First-principles data

Compound; Space group; Method; Result
Bi1 Cs1 Sn1; Imm2; r2SCAN+rVV10; energy of formation -0.4 eV per atom
CH3BF2; P21/m; r2SCAN+D4; net moment 0.0 μB per atom
Br1 Ir1 Te1; P2_13; optB86b-vdW; "density 9.85 g/cm³; states at Fermi level 0.935 per eV per atom"
F1 Lu1 O4 Y2; R-3m; DFT-HSE06; theoretical band gap 5.5 eV
N2 Sr1 V1; P4/nmm; DFT-r2SCAN; "density 4.99 g/cm³; energy above competing phases 98 meV/atom; cohesive energy 5.27 eV/atom"
Ge2 Li1 Sr1; Pnma; DFT-PBE; volume 23 Å³ per atom
B2 Be2 H1 Ta2; P-6m2; DFT-r2SCAN; bulk modulus 245 GPa
Mn3 Na1 O4; Pm-3m; DFT-r2SCAN; energy of formation -1.9 eV per atom